Computed values

At the rev-vdW-DF2 level, the surface reaction AlH(CH$_{3}$)$_{2}$Cl_ads → Al(CH$_{3}$)$_{2}$Cl_ads + H_ads on RuAl(110), Al/Ru termination (remark: this method puts whole depositions too far uphill) shows a reaction energy (each species adsorbed separately) of -0.53 eV. At the optB88-vdW//rev-vdW-DF2 level, the breakup of surface-bound HCOOH into adsorbed HCO and OH fragments on the (321) face of molybdenum already carrying 9.0 CO per square nanometer (1.11 nm² cell) (remark: not checked against measurements; the surface itself rearranges; the layer rearranges into a higher form than its reference, and a lower one may exist; the layer has a lower arrangement that the search missed; the search may have missed a lower arrangement of the layer) shows a reaction energy (each species adsorbed separately) of -1.27 eV. According to ωB97M-V//r²SCAN+rVV10, the etch step (*Br)(*P)InBr2 → the surface without it + InBr3(g) (InBr3 leaving; once the site has reacted with 3 Br2) on clean InP(110) surface (1.47 nm² cell) (remark: not checked against measurements; it's only for a move to another site) has a reaction energy (to the adsorbed products, before desorption) of -0.50 eV. According to r²SCAN+rVV10, the reaction AlCl3 → AlCl2* + Cl* (dissociative adsorption) on clean tantalum (110) surface (1.23 nm² cell) (remark: not checked against measurements; other bonds change too) has a reaction energy (from the separated reactants to the product) of -4.54 eV.